non-crystalline nickel-tungsten-boron (50 at.% Ni, 20 at.% W and 30 at.% B) was studied in r2SCAN (remark: a learned potential made the glass; this method failed its lab check), where its total thermal conductivity κ_tot at 600 K equals 9.59 W m-1 K-1. non-crystalline W₀.₄Ni₀.₂₅P₀.₂₅B₀.₁ was studied in r2SCAN (remark: a learned potential made the glass; this method failed its lab check), where its total thermal conductivity κ_tot at 100 K equals 1.54 W m-1 K-1, its total thermal conductivity κ_tot at 150 K equals 2.17 W m-1 K-1, its total thermal conductivity κ_tot at 200 K equals 2.78 W m-1 K-1, its total thermal conductivity κ_tot at 250 K equals 3.38 W m-1 K-1, its total thermal conductivity κ_tot at 400 K equals 5.21 W m-1 K-1 and its total thermal conductivity κ_tot at 500 K equals 6.46 W m-1 K-1. Within r2SCAN, glassy W₀.₇₉N₀.₂₁ (remark: a learned potential made the glass; some cells are partly ordered; this method failed its lab check) is found to have a total thermal conductivity κ_tot at 100 K of 1.88 W m-1 K-1, a total thermal conductivity κ_tot at 150 K of 2.66 W m-1 K-1, a total thermal conductivity κ_tot at 200 K of 3.40 W m-1 K-1, a total thermal conductivity κ_tot at 250 K of 4.13 W m-1 K-1, a total thermal conductivity κ_tot at 400 K of 6.30 W m-1 K-1 and a total thermal conductivity κ_tot at 500 K of 7.76 W m-1 K-1. Within r2SCAN, non-crystalline molybdenum-silicon (80 at.% Mo and 20 at.% Si) (remark: a learned potential made the glass; this method failed its lab check) is found to have a total thermal conductivity κ_tot at 600 K of 11.6 W m-1 K-1. amorphous Ni61Al25Nb9Ta5 was studied in r2SCAN (remark: a learned potential made the glass; some cells are partly ordered; this method failed its lab check), where its total thermal conductivity κ_tot at 600 K equals 10.0 W m-1 K-1. Within r2SCAN, non-crystalline tungsten-nickel-boron-phosphorus (40 at.% W, 30 at.% Ni, 10 at.% B and 20 at.% P) (remark: a learned potential made the glass; this method failed its lab check) is found to have a total thermal conductivity κ_tot at 100 K of 1.63 W m-1 K-1, a total thermal conductivity κ_tot at 150 K of 2.31 W m-1 K-1, a total thermal conductivity κ_tot at 200 K of 2.95 W m-1 K-1, a total thermal conductivity κ_tot at 250 K of 3.60 W m-1 K-1, a total thermal conductivity κ_tot at 400 K of 5.55 W m-1 K-1 and a total thermal conductivity κ_tot at 500 K of 6.87 W m-1 K-1. Within r2SCAN, non-crystalline Ca₀.₅₄Ti₀.₂₁Zr₀.₁₈Ni₀.₀₇ (remark: a learned potential made the glass; the alloy has partly unmixed; this method failed its lab check) is found to have a total thermal conductivity κ_tot at 600 K of 9.64 W m-1 K-1. Within r2SCAN, glassy W₀.₆₄N₀.₃₆ (remark: a learned potential made the glass; this method failed its lab check) is found to have a total thermal conductivity κ_tot at 100 K of 1.44 W m-1 K-1, a total thermal conductivity κ_tot at 150 K of 2.03 W m-1 K-1, a total thermal conductivity κ_tot at 200 K of 2.59 W m-1 K-1, a total thermal conductivity κ_tot at 250 K of 3.15 W m-1 K-1, a total thermal conductivity κ_tot at 400 K of 4.84 W m-1 K-1 and a total thermal conductivity κ_tot at 500 K of 6.00 W m-1 K-1. Within r2SCAN, amorphous Mg70Ga20Zn10 (remark: a learned potential made the glass; this method failed its lab check) is found to have a total thermal conductivity κ_tot at 600 K of 21.8 W m-1 K-1. non-crystalline Zr₀.₅Si₀.₃₁Al₀.₁₉ was studied in r2SCAN (remark: a learned potential made the glass; this method failed its lab check), where its total thermal conductivity κ_tot at 100 K equals 1.44 W m-1 K-1, its total thermal conductivity κ_tot at 150 K equals 2.04 W m-1 K-1, its total thermal conductivity κ_tot at 200 K equals 2.61 W m-1 K-1, its total thermal conductivity κ_tot at 250 K equals 3.17 W m-1 K-1, its total thermal conductivity κ_tot at 400 K equals 4.85 W m-1 K-1 and its total thermal conductivity κ_tot at 500 K equals 5.99 W m-1 K-1. Within r2SCAN, amorphous Ni50Pd50 (remark: a learned potential made the glass; some cells are partly ordered; this method failed its lab check) is found to have a total thermal conductivity κ_tot at 600 K of 24.3 W m-1 K-1. non-crystalline Ti₀.₅₉Mo₀.₂₇Pd₀.₁₄ was studied in r2SCAN (remark: a learned potential made the glass; this method failed its lab check), where its total thermal conductivity κ_tot at 100 K equals 2.10 W m-1 K-1, its total thermal conductivity κ_tot at 150 K equals 2.98 W m-1 K-1, its total thermal conductivity κ_tot at 200 K equals 3.80 W m-1 K-1, its total thermal conductivity κ_tot at 250 K equals 4.62 W m-1 K-1, its total thermal conductivity κ_tot at 400 K equals 7.06 W m-1 K-1 and its total thermal conductivity κ_tot at 500 K equals 8.70 W m-1 K-1. Within r2SCAN, non-crystalline Mo₀.₅₂Ta₀.₂₆Si₀.₂₂ (remark: a learned potential made the glass; this method failed its lab check) is found to have a total thermal conductivity κ_tot at 100 K of 1.97 W m-1 K-1, a total thermal conductivity κ_tot at 150 K of 2.81 W m-1 K-1, a total thermal conductivity κ_tot at 200 K of 3.61 W m-1 K-1, a total thermal conductivity κ_tot at 250 K of 4.40 W m-1 K-1, a total thermal conductivity κ_tot at 400 K of 6.81 W m-1 K-1 and a total thermal conductivity κ_tot at 500 K of 8.46 W m-1 K-1. amorphous Zr62Si38 was studied in r2SCAN (remark: a learned potential made the glass; this method failed its lab check), where its total thermal conductivity κ_tot at 600 K equals 7.41 W m-1 K-1. amorphous W64Mo36 was studied in r2SCAN (remark: a learned potential made the glass; some cells are partly ordered; this method failed its lab check), where its total thermal conductivity κ_tot at 100 K equals 2.50 W m-1 K-1, its total thermal conductivity κ_tot at 150 K equals 3.57 W m-1 K-1, its total thermal conductivity κ_tot at 200 K equals 4.62 W m-1 K-1, its total thermal conductivity κ_tot at 250 K equals 5.66 W m-1 K-1, its total thermal conductivity κ_tot at 400 K equals 8.83 W m-1 K-1 and its total thermal conductivity κ_tot at 500 K equals 11.0 W m-1 K-1. amorphous Zr63N37 was studied in r2SCAN (remark: a learned potential made the glass; some cells are partly ordered; this method failed its lab check), where its total thermal conductivity κ_tot at 100 K equals 1.35 W m-1 K-1, its total thermal conductivity κ_tot at 150 K equals 1.89 W m-1 K-1, its total thermal conductivity κ_tot at 200 K equals 2.39 W m-1 K-1, its total thermal conductivity κ_tot at 250 K equals 2.87 W m-1 K-1, its total thermal conductivity κ_tot at 400 K equals 4.30 W m-1 K-1 and its total thermal conductivity κ_tot at 500 K equals 5.26 W m-1 K-1. non-crystalline Ni₀.₄₂W₀.₃₅B₀.₁₅P₀.₀₈ was studied in r2SCAN (remark: a learned potential made the glass; this method failed its lab check), where its total thermal conductivity κ_tot at 600 K equals 9.24 W m-1 K-1. Within r2SCAN, glassy Ta₀.₆₅N₀.₃₅ (remark: a learned potential made the glass; some cells are partly ordered; this method failed its lab check) is found to have a total thermal conductivity κ_tot at 600 K of 6.79 W m-1 K-1. non-crystalline aluminum-yttrium (90 at.% Al and 10 at.% Y) was studied in r2SCAN (remark: a learned potential made the glass; some cells are partly ordered; this method failed its lab check), where its total thermal conductivity κ_tot at 100 K equals 4.92 W m-1 K-1, its total thermal conductivity κ_tot at 150 K equals 7.24 W m-1 K-1, its total thermal conductivity κ_tot at 200 K equals 9.45 W m-1 K-1, its total thermal conductivity κ_tot at 250 K equals 11.6 W m-1 K-1, its total thermal conductivity κ_tot at 400 K equals 17.9 W m-1 K-1 and its total thermal conductivity κ_tot at 500 K equals 22.0 W m-1 K-1. Within r2SCAN, non-crystalline W₀.₇₇Cu₀.₂₃ (remark: a learned potential made the glass; some cells are partly ordered; this method failed its lab check) is found to have a total thermal conductivity κ_tot at 600 K of 10.7 W m-1 K-1. Within r2SCAN, amorphous Ni66Si34 (remark: a learned potential made the glass; this method failed its lab check) is found to have a total thermal conductivity κ_tot at 600 K of 10.8 W m-1 K-1. glassy Mo₀.₅₈N₀.₃₃Ti₀.₀₉ was studied in r2SCAN (remark: a learned potential made the glass; some cells are partly ordered; this method failed its lab check), where its total thermal conductivity κ_tot at 600 K equals 8.85 W m-1 K-1. Within r2SCAN, glassy W₀.₅₅Mo₀.₄N₀.₀₅ (remark: a learned potential made the glass; some cells are partly ordered; this method failed its lab check) is found to have a total thermal conductivity κ_tot at 600 K of 12.0 W m-1 K-1. amorphous Ti39Al30W25Ta6 was studied in r2SCAN (remark: a learned potential made the glass; some cells are partly ordered; this method failed its lab check), where its total thermal conductivity κ_tot at 100 K equals 1.65 W m-1 K-1, its total thermal conductivity κ_tot at 150 K equals 2.37 W m-1 K-1, its total thermal conductivity κ_tot at 200 K equals 3.06 W m-1 K-1, its total thermal conductivity κ_tot at 250 K equals 3.73 W m-1 K-1, its total thermal conductivity κ_tot at 400 K equals 5.74 W m-1 K-1 and its total thermal conductivity κ_tot at 500 K equals 7.07 W m-1 K-1.